DFT results

| Compound | Symmetry | System | measured | Theory | Remark | Electron band mass [m_e] |
|---|---|---|---|---|---|---|
| ScGaAl$_{2}$N$_{4}$ | Pm | +1.6% (001) biaxial strain, out-of-plane dimension fixed | - | DFT-LDA | - | 0.30 |
| Ag3SnP7 | P21/m | +1% biaxial strain in the (001) plane | - | GGA-PBEsol | - | 0.33 |
| ordered Ga$_{1.5}$Al$_{0.5}$O$_{3}$ | Cm | +1% (100) biaxial strain | - | PBE+SOC | - | 0.25 |
| Zr2SSe3 | - | sheet | - | r2SCAN+rVV10 | doubtful | 0.45 |
| CdZn$_{3}$Se$_{2}$Te$_{2}$ | Pm | 0.5 GPa | - | r²SCAN | - | 0.11 |
| ordered Ge$_{0.5}$Si$_{0.5}$O$_{2}$ | F-43m | in the unit cell of SnSiO$_{4}$ | - | GGA-PBEsol | - | 0.35 |
| NaThCuS$_{3}$ | Cmcm | - | - | r²SCAN | - | 1.14 |
| BaFe$_{2}$TiO$_{6}$ | R3 | +2% [0001] uniaxial strain | - | SCAN | doubtful | 5.92 |
| In$_{2}$Ga$_{2}$SiO$_{8}$ | C2/m | - | - | GGA-PBEsol | - | 0.26 |
| Rb$_{2}$TaNbO$_{6}$ | Pm | in the unit cell of K$_{2}$TaNbO$_{6}$ | - | GGA-PBEsol | - | 0.43 |
| spinel Y2CdS4 | Fd-3m | - | - | r2SCAN+D3(BJ) | - | 0.26 |
| 3C-SiC | - | under +1.2% shear between [001] and [110] | unstrained SiC (zincblende, F-43m): electron mass 0.31 m_e | PBE+D4 | doubtful | 0.29 |
| Ag4HfSe2S2 | P-421m | - | - | GGA-PBE | - | 0.27 |
| Na$_{3}$OCl | Pm-3m | -2% (111) biaxial strain | - | TASK | - | 0.46 |
| Cd2BeS2Se | P3m1 | - | - | GGA-PBE | - | 0.15 |
| Pd3P2S8 | P-3m1 | - | - | DFT-LDA | - | 1.04 |